First-principles data

RPA@r2SCAN run on CuLiS [No. 187] finished: formation energy = -0.82 eV/atom